Simulation summary

amorphous MgAl2O4, reaction Al-O + HF → Al-F + H-O of one molecule with one Al-O bond, at one 1.74 Å bond picked as typical, with the attacked Al bonded to 4 O, and the leaving O to 2 Al and 1 Mg at angles of 94° and 122° to the bond / r2SCAN+rVV10 (remark: a learned potential made the glass) / computed supercell bandgap at the Γ point prior to insertion of the molecule 3.99 eV
a-Si4O5N2, reaction Si-O + HCl → Si-Cl + H-O of one molecule with one Si-O bond, one representative site, d(Si–O) = 1.62 Å, ∠Si–O–Si = 124°, attacked Si bound to 3 O + 1 N, leaving O to 2 Si / PBE0-D3(BJ) on r2SCAN+rVV10 geometries (remark: a learned potential made the glass) / computed supercell bandgap at the Γ point prior to insertion of the molecule 6.73 eV / computed zone-center band gap of the supercell with the intact molecule next to the reaction site 6.34 eV
a-ZnSnO3, reaction Sn-O + H2 → Sn-H + H-O of one molecule with one Sn-O bond, single site chosen for a low-energy product: bond length 1.96 Å, Sn under attack bound to 5 O, departing O bound to 1 Sn and 2 Zn with angles of 110° and 112° to that bond / PBE0-D3(BJ) on r2SCAN+rVV10 geometries (remark: a learned potential made the glass) / computed supercell bandgap at the Γ point prior to insertion of the molecule 3.13 eV / computed zone-center band gap of the supercell with the intact molecule next to the reaction site 3.19 eV
silicon oxycarbide (amorphous, 9 at% C, 0 at% H, model formula Si42C10O64), reaction Si-O + H2S → Si-SH + H-O of one molecule with one Si-O bond, for one representative 1.63 Å Si–O bond, attacked Si coordinated by 4 O, leaving O by 2 Si, Si–O–Si angle 134° / r2SCAN+rVV10 (remark: the glass is a bond-switching model) / computed supercell bandgap at the Γ point prior to insertion of the molecule 5.45 eV / computed zone-center band gap of the supercell with the intact molecule next to the reaction site 4.21 eV / computed gamma-point energy gap of the simulation cell at the TS geometry 4.58 eV / computed Γ-point band gap of the product supercell 4.58 eV
amorphous InGaZnO4, reaction Zn-O + NH3 → Zn-NH2 + H-O of one molecule with one Zn-O bond, at one 1.97 Å bond picked for a low transition state, with the attacked Zn bonded to 5 O, and the leaving O to 2 Zn, 1 Ga and 1 In at angles of 91°, 104° and 148° to the bond / r2SCAN+rVV10 (remark: a learned potential made the glass; the attacked bond doesn't fully break; a higher saddle may lie on the way) / computed gamma-point energy gap of the simulation cell at the TS geometry 1.43 eV
amorphous GeSe2, reaction Ge-Se + HF → Ge-F + H-Se of one molecule with one Ge-Se bond, at one 2.37 Å bond picked as typical, with the attacked Ge bonded to 4 Se, and the leaving Se to 2 Ge at an angle of 98° to the bond / r2SCAN+rVV10 (remark: a learned potential made the glass) / computed supercell bandgap at the Γ point prior to insertion of the molecule 1.04 eV / computed zone-center band gap of the supercell with the intact molecule next to the reaction site 1.00 eV / computed Γ-point band gap of the product supercell 1.05 eV
amorphous Y2O3, reaction Y-O + NH3 → Y-NH2 + H-O of one molecule with one Y-O bond, at one 2.12 Å bond picked for a low transition state, with the attacked Y bonded to 5 O, and the leaving O to 4 Y at angles of 96°, 98° and 160° to the bond / PBE0-D3(BJ) on r2SCAN+rVV10 geometries (remark: a learned potential made the glass) / computed supercell bandgap at the Γ point prior to insertion of the molecule 5.94 eV / computed zone-center band gap of the supercell with the intact molecule next to the reaction site 5.97 eV
SiOₓ glass (x = 1.75, simulated as Si40O70), reaction Si-Si + HCl → Si-Cl + H-Si of one molecule with one Si-Si bond, for a typical Si–Si bond of 2.38 Å, with 3 O and 1 Si neighbors on the attacked atom and 3 O and 1 Si on the leaving atom, whose other bonds make angles of 107°, 108° and 118° with this bond / PBE0-D3(BJ) on r2SCAN+rVV10 geometries (remark: the glass is a bond-switching model) / computed supercell bandgap at the Γ point prior to insertion of the molecule 6.54 eV / computed zone-center band gap of the supercell with the intact molecule next to the reaction site 6.49 eV / computed gamma-point energy gap of the simulation cell at the TS geometry 5.70 eV / computed Γ-point band gap of the product supercell 6.57 eV
a-SiC:H with 42 at.% H (modeled as Si40C44H60), reaction Si-C + CH3OH → Si-OCH3 + H-C of one molecule with one Si-C bond, at one typical 1.89 Å bond of the attacked SiC4 unit, leaving-group C attached to 2 H and 2 Si, its other bonds at 105°, 107° and 115° to this one / PBE0-D3(BJ) on r2SCAN+rVV10 geometries (remark: the glass is a bond-switching model; the highest of 2 saddles; a higher saddle may lie on the way) / computed gamma-point energy gap of the simulation cell at the TS geometry 3.79 eV
a-WO3, reaction W-O + HBr → W-Br + H-O of one molecule with one W-O bond, a single 1.76 Å bond, picked for its low product energy, between the attacked W (bound to 5 O) and the leaving O (bound to 2 W, bond angle 126°) / PBE0-D3(BJ) on r2SCAN+rVV10 geometries (remark: a learned potential made the glass; its cells are open ones, with large voids; the molecule splits at another bond first) / computed Γ-point band gap of the product supercell 3.51 eV
a-SrTiO3, reaction Sr-O + HCl → Sr-Cl + H-O of one molecule with one Sr-O bond, at one typical 2.48 Å bond of the attacked SrO6 unit, leaving-group O attached to 1 Ti and 3 Sr, its other bonds at 99°, 110° and 149° to this one / PBE0-D3(BJ) on r2SCAN+rVV10 geometries (remark: a learned potential made the glass; the molecule falls apart with no barrier; the attacked bond doesn't fully break) / computed Γ-point band gap of the product supercell 5.07 eV
amorphous Si36F8O68 representing fluorosilicate glass (SiOF) with 7 at.% F, reaction Si-O + H2S → Si-SH + H-O of one molecule with one Si-O bond, at one 1.59 Å bond picked as typical, with the attacked Si bonded to 1 F and 3 O, and the leaving O to 2 Si at an angle of 153° to the bond / r2SCAN+rVV10 (remark: the glass is a bond-switching model) / computed supercell bandgap at the Γ point prior to insertion of the molecule 6.39 eV / computed zone-center band gap of the supercell with the intact molecule next to the reaction site 4.49 eV
a-LaAlO3, reaction Al-O + NH3 → Al-NH2 + H-O of one molecule with one Al-O bond, local environment of one typical 1.81 Å bond: 4 O around the attacked Al, 2 Al and 2 La around the departing O, with angles of 94°, 97° and 158° to the bond at the latter / PBE0-D3(BJ) on r2SCAN+rVV10 geometries (remark: a learned potential made the glass) / computed supercell bandgap at the Γ point prior to insertion of the molecule 6.00 eV / computed zone-center band gap of the supercell with the intact molecule next to the reaction site 6.09 eV
a-CaMgSi2O6, reaction Mg-O + HF → Mg-F + H-O of one molecule with one Mg-O bond, magnesium–oxygen bond of 1.92 Å taken as representative, attacked magnesium with 4 O neighbours, leaving oxygen bonded to 1 Si, 1 Mg and 1 Ca at 128° and 133° to the bond / PBE0-D3(BJ) on r2SCAN+rVV10 geometries (remark: a learned potential made the glass) / computed supercell bandgap at the Γ point prior to insertion of the molecule 6.59 eV
a-ZrSiO4, reaction Si-O + NH3 → Si-NH2 + H-O of one molecule with one Si-O bond, for one representative 1.64 Å Si–O bond, attacked Si coordinated by 4 O, leaving O by 2 Si, Si–O–Si angle 120° / PBE0-D3(BJ) on r2SCAN+rVV10 geometries (remark: a learned potential made the glass; the highest of 2 saddles) / computed gamma-point energy gap of the simulation cell at the TS geometry 4.54 eV
a-Al2SiO5, reaction Al-O + HBr → Al-Br + H-O of one molecule with one Al-O bond, at one 2.09 Å bond chosen for a low-lying TS, where the attacked Al has 5 O neighbors and the leaving O has 1 Si and 2 Al, at 92° and 132° to the bond / PBE0-D3(BJ) on r2SCAN+rVV10 geometries (remark: a learned potential made the glass) / computed supercell bandgap at the Γ point prior to insertion of the molecule 6.62 eV / computed zone-center band gap of the supercell with the intact molecule next to the reaction site 6.34 eV / computed gamma-point energy gap of the simulation cell at the TS geometry 6.57 eV / computed Γ-point band gap of the product supercell 5.83 eV
amorphous HfO2, reaction Hf-O + H2S → Hf-SH + H-O of one molecule with one Hf-O bond, at one 2.28 Å bond picked as typical, with the attacked Hf bonded to 8 O, and the leaving O to 4 Hf at angles of 90°, 97° and 100° to the bond / PBE0-D3(BJ) on r2SCAN+rVV10 geometries (remark: a learned potential made the glass; the molecule falls apart with no barrier) / computed Γ-point band gap of the product supercell 5.88 eV
amorphous SiOₓ with x = 1.5 (modelled as Si44O66), reaction Si-O + HCl → Si-Cl + H-O of one molecule with one Si-O bond, at one 1.63 Å bond picked for a low product, with the attacked Si bonded to 4 O, and the leaving O to 2 Si at an angle of 153° to the bond / r2SCAN+rVV10 (remark: the glass is a bond-switching model) / computed supercell bandgap at the Γ point prior to insertion of the molecule 3.04 eV / computed zone-center band gap of the supercell with the intact molecule next to the reaction site 3.06 eV / computed gamma-point energy gap of the simulation cell at the TS geometry 3.22 eV / computed Γ-point band gap of the product supercell 3.02 eV
amorphous Zn2SiO4, reaction Zn-O + H2 → Zn-H + H-O of one molecule with one Zn-O bond, at one 2.01 Å bond picked for a low product, with the attacked Zn bonded to 5 O, and the leaving O to 1 Si and 2 Zn at angles of 95° and 140° to the bond / r2SCAN+rVV10 (remark: a learned potential made the glass) / computed supercell bandgap at the Γ point prior to insertion of the molecule 2.74 eV / computed zone-center band gap of the supercell with the intact molecule next to the reaction site 2.81 eV
OSG network (SiCOH) of composition Si32C16O48H32 whose bridging units are 25% CH2, reaction Si-C + CH3OH → Si-OCH3 + H-C of one molecule with one Si-C bond, one bond chosen for a low TS, 1.86 Å long, coordination 3 O + 1 C at the attacked Si and 2 H + 2 Si at the leaving C, angles to the bond at that C 110°, 110°, 112° / PBE0-D3(BJ) on r2SCAN+rVV10 geometries (remark: the glass is a bond-switching model) / computed supercell bandgap at the Γ point prior to insertion of the molecule 7.13 eV / computed zone-center band gap of the supercell with the intact molecule next to the reaction site 6.97 eV / computed gamma-point energy gap of the simulation cell at the TS geometry 6.94 eV / computed Γ-point band gap of the product supercell 7.17 eV
amorphous SiOCN with 11% H (modelled as Si40O40N18C10H14), reaction Si-O + HCl → Si-Cl + H-O of one molecule with one Si-O bond, at one 1.6 Å bond picked as typical, with the attacked Si bonded to 4 O, and the leaving O to 2 Si at an angle of 142° to the bond / r2SCAN+rVV10 (remark: the glass is a bond-switching model) / computed supercell bandgap at the Γ point prior to insertion of the molecule 4.89 eV / computed zone-center band gap of the supercell with the intact molecule next to the reaction site 4.89 eV
a-Nb2O5, reaction Nb-O + HCl → Nb-Cl + H-O of one molecule with one Nb-O bond, for one representative 1.94 Å Nb–O bond, attacked Nb coordinated by 7 O, leaving O by 2 Nb, Nb–O–Nb angle 166° / PBE0-D3(BJ) on r2SCAN+rVV10 geometries (remark: a learned potential made the glass) / computed supercell bandgap at the Γ point prior to insertion of the molecule 4.86 eV
amorphous HfSiO4, reaction Hf-O + H2S → Hf-SH + H-O of one molecule with one Hf-O bond, at one 2.02 Å bond picked as typical, with the attacked Hf bonded to 6 O, and the leaving O to 3 Hf at angles of 113° and 147° to the bond / PBE0-D3(BJ) on r2SCAN+rVV10 geometries (remark: a learned potential made the glass) / computed supercell bandgap at the Γ point prior to insertion of the molecule 6.71 eV / computed zone-center band gap of the supercell with the intact molecule next to the reaction site 6.48 eV
amorphous Hf2Si2O5N2, reaction Si-O + NH3 → Si-NH2 + H-O of one molecule with one Si-O bond, at one 1.59 Å bond picked as typical, with the attacked Si bonded to 4 O, and the leaving O to 1 Si and 1 Hf at an angle of 129° to the bond / PBE0-D3(BJ) on r2SCAN+rVV10 geometries (remark: a learned potential made the glass; the highest of 2 saddles; a higher saddle may lie on the way) / computed gamma-point energy gap of the simulation cell at the TS geometry 5.29 eV
amorphous GeSe, reaction Ge-Ge + NH3 → Ge-NH2 + H-Ge of one molecule with one Ge-Ge bond, at one 2.6 Å bond picked as typical, with the attacked Ge bonded to 3 Se and 1 Ge, and the leaving Ge to 2 Se and 1 Ge at angles of 94° and 103° to the bond / PBE0-D3(BJ) on r2SCAN+rVV10 geometries (remark: a learned potential made the glass) / computed supercell bandgap at the Γ point prior to insertion of the molecule 1.92 eV / computed zone-center band gap of the supercell with the intact molecule next to the reaction site 1.96 eV
amorphous Si46N32C26H28 (SiCN:H, [H] = 21 at.%), reaction Si-H + HCl → Si-Cl + H2 of one molecule with one Si-H bond, for one reaction site picked to give a low-energy transition state, where H bonded to 1 Si is displaced from Si bonded to 1 H and 3 C, breaking a 1.49 Å bond / PBE0-D3(BJ) on r2SCAN+rVV10 geometries (remark: the glass is a bond-switching model; this glass's gap and easiest reactions may be those of defects) / computed supercell bandgap at the Γ point prior to insertion of the molecule 4.65 eV / computed zone-center band gap of the supercell with the intact molecule next to the reaction site 4.64 eV / computed gamma-point energy gap of the simulation cell at the TS geometry 4.49 eV / computed Γ-point band gap of the product supercell 4.63 eV